an Li atom dissolved interstitially in amorphous Y2Si2O7 (in the +1 charge state, mean over the most stable site of each cell) was studied in r2SCAN (remark: a learned potential made the glass), where its Bader effective charge of Li, positive for electron loss equals 0.91 e and its total spin magnetic moment equals 0 μB.
Li diffusion via vacancies in cubic hafnium mononitride (HfN) (space group Fm-3m) (on the Hf sublattice, in a pair with one Hf vacancy) was studied in r2SCAN, where its q_Bader(Li) at the transition state equals 0.87 e, its m_Li at the TS equals 0.0 μB, its saddle-point relaxation volume equals -0.3 Å3 and its closest Li-N contact in the saddle-point configuration equals 2.00 Å.